Simulation summary

We ran HISS+SOC on the (110) surface of tetragonal LaCaS2 in P4/mmm, no. 123 (17.2 Å film) and found that its theoretical band-gap energy is 0.00 eV.
We ran HSE06 hybrid DFT on monoclinic HgCdSSe in Cm, no. 8 and found that its theoretical band-gap energy is 0.82 eV.